DFT results

tetragonal Ti2Au6Al (#136); r2SCAN meta-GGA; principal EFG component V_zz at the Ti site -1.24 ×10²¹ V/m²; η of the EFG at Ti 0.33; absolute value of the nuclear quadrupole coupling constant of titanium 7.40 MHz; highest-frequency Ti NQR line 1.57 MHz; principal EFG component V_zz at the Al site -0.86 ×10²¹ V/m²; η of the EFG at Al 0.38
orthorhombic BaAg7Al5 (#44); r2SCAN meta-GGA; Im ε_inter at ħω = 0.5 eV 104; Im ε_inter at ħω = 0.75 eV 65; Im ε_inter at ħω = 1 eV 52; Im ε_inter at ħω = 1.25 eV 39; Im ε_inter at ħω = 1.5 eV 30; Im ε_inter at ħω = 2 eV 20
Tl2PbTe2 (R-3m); r²SCAN+rVV10; distance to the convex hull 24 meV atom⁻¹; E_coh per atom 2.95 eV/atom; density 8.41 g/cm3; E_form (SOC) -0.321 eV/atom
orthorhombic Rb2AuCl (#63); r²SCAN+rVV10; hole effective mass along the a axis 0.41 m_e; c-axis hole effective mass 0.81 m_e
LiMo2SbO8 (C2/c); r2SCAN meta-GGA; electron band mass 3.20 m_e
tetragonal Zr2Pd2Bi (#127); r2SCAN meta-GGA; CIE 1976 lightness 80; a* coordinate in CIELAB color space -3; color parameter b* -1; CIELAB chroma C* 3
orthorhombic Y2FeRh2Ir2B4 (#69); r2SCAN meta-GGA; ρλ along the worst axis 30.4 ×10⁻¹⁶ Ω m²
VCr5Ga2 (P-4m2); r2SCAN meta-GGA; d ln M/d ln V 13.8; modulus of hydrostatic compression 200 GPa